When MoF6 on β-Si3N4(0001) with surface coverages of 6.0 OH/nm² and 6.0 NH/nm² (coverage 0.67 per nm², intact) is calculated with rev-vdW-DF2//r2SCAN+rVV10 (remark: not checked against measurements; the surface is metastable, as it has a lower form; a bond of the surface opens), the adsorption energy E_ads (negative = exothermic) is -0.28 eV.
When AlMe3 adsorbed on GaN(10-10), with one OH on each top Ga and one H on each top N (coverage 1.01 per nm², intact) is calculated with ωB97M-V//r2SCAN+rVV10 (remark: not checked against measurements; counts from the monomer, though the vapour can be largely dimers), the adsorption energy E_ads (negative = exothermic) is -1.51 eV.
When CH3Cl adsorbed on (10-11)-oriented ε-TaN terminated by nitrogen atoms is calculated with RPBE//rev-vdW-DF2 (remark: the same calculation in rev-vdW-DF2 missed its lab check), the E_ads (negative if bound) is -0.46 eV and the formation energy E_f with respect to gaseous CH4, HCl and H2 is 0.48 eV.
When Ni(CH2CHCH2)2 on the Al/Ni-terminated (110) surface of NiAl is calculated with r2SCAN+rVV10//rev-vdW-DF2 (remark: the same calculation in rev-vdW-DF2 missed its lab check), the E_ads (negative if bound) is -1.10 eV and the ΔEf (vs. Ni(s), CH4(g), H2(g)) is 6.97 eV.
We ran r2SCAN+rVV10 on B2H6 adsorbed on bare CoSi2(111), ending in a Si-Co-Si trilayer (coverage 0.91 per nm², intact) (remark: not checked against measurements; at best metastable, as a reacted form is lower in r2SCAN+rVV10) and found that its adsorption energy E_ads (negative = exothermic) is -0.24 eV.
We ran r2SCAN+rVV10 on SiCl4 on an otherwise clean Au(111) surface (coverage 0.86 per nm², intact) (remark: this method missed its lab check; the real surface's reconstruction is left out) and found that its adsorption energy E_ads (negative = exothermic) is -0.56 eV.
When SiH2Cl2 on an otherwise clean Cu(100) surface (coverage 0.99 per nm², intact) is calculated with vdW-DF2 (remark: the same calculation in r2SCAN+rVV10 missed its lab check; at best metastable, as a reacted form is lower in r2SCAN+rVV10), the adsorption energy E_ads (negative = exothermic) is -0.29 eV.
We ran ωB97M-V//r2SCAN+rVV10 on EtSH adsorbed on Si(100)-(2×1), with one H on each dimer atom (coverage 0.85 per nm², intact) (remark: not checked against measurements) and found that its adsorption energy E_ads (negative = exothermic) is -0.36 eV.
When NiCp2 adsorbed on amorphous SiO2 with 4.1 OH per nm² (coverage 0.69 per nm², intact) is calculated with ωB97M-V//r2SCAN+rVV10 (remark: the same calculation in r2SCAN+rVV10 missed its lab check; one small patch, and a learned potential made the glass; the surface is metastable, as it has a lower form), the adsorption energy E_ads (negative = exothermic) is -0.89 eV.
When adsorption system of O3 on hydroxylated TiO2(001) (anatase), 4.7 terminal OH nm^-2 (coverage 0.78 per nm², intact) is calculated with HSE06-D3//r2SCAN+rVV10 (remark: not checked against measurements; the real surface's reconstruction is left out), the adsorption energy E_ads (negative = exothermic) is -0.20 eV.
We ran RPBE-D3//r2SCAN+rVV10 on atomic O adsorbed on hydroxylated α-Al2O3(0001), with 5.1 terminal OH and 5.1 bridging OH per nm² (coverage 0.73 per nm²) (remark: not checked against measurements; a bond of the surface opens) and found that its adsorption energy E_ads (negative = exothermic) is -1.78 eV and its adsorption energy referenced to half a gas-phase O2 molecule is 1.11 eV.
We ran RPBE-D3//r2SCAN+rVV10 on thiophene adsorbed on amorphous HfO2 with 6.7 OH per nm² (coverage 0.84 per nm², intact) (remark: not checked against measurements; one small patch, and a learned potential made the glass) and found that its adsorption energy E_ads (negative = exothermic) is -0.75 eV.